| formula | space group | case | theory | remark | result |
|---|---|---|---|---|---|
| MgAlGaSnAs4 | I-4 | at 2 GPa | HISS | - | calculated minimum vertical band gap 2.174 eV |
| TaZn | No. 123 | - | DFT-PBEsol | doubtful | intraband plasma energy for polarisation parallel to the c axis 3.761 eV |
| K₂PdF₃Br | No. 38 | - | DFT-r2SCAN | doubtful | electron effective mass 1.26 m₀ |
| BeGePAs | No. 9 | - | HSEsol+SOC | - | Debye characteristic temperature from elastic data 491.3 K |
| VRh₃ | No. 194 | - | optB88-vdW | - | density of states within about 0.2 eV of the Fermi energy 0.693 states/eV per atom |
| NaBeAs | No. 187 | fixed NaBeP cell | PET-OMAD-S (machine-learned potential) | without LO-TO splitting | ω_max(Γ) 669 cm⁻¹ |
| Ga₃AlSbAs₃ | No. 38 | - | DFT-r2SCAN | - | density ρ 4.965 g/cm³; average nearest-neighbor distance ⟨dNN⟩ 2.483 angstrom; unit-cell parameter a 4.101 angstrom; cell parameter along the b axis 8.201 angstrom; length of lattice vector c 11.59 angstrom; avg. distance from Sb to its 4 NNs 2.590 angstrom |
| MgSc₂GeO₆ | No. 146 | - | DFT-r2SCAN | - | average volume per atom 10.6 A^3/atom |
| AgCuZnSiS₄ | No. 82 | - | DFT-PBEsol | - | average volume per atom 18.8 A^3/atom |
| BaCaZn2Ag2 | P-3m1 | - | DFT-PBEsol | without LO-TO splitting | ω_max(Γ) 188 cm⁻¹ |
| WSiO₄ | No. 109 | fixed RuWO₄ cell | DFT-r2SCAN | without LO-TO splitting | ω_max(Γ) 689 cm⁻¹ |
| InAl₂P₂As | No. 8 | - | MS-B86bl | - | calculated VBM–CBM gap 1.81 eV |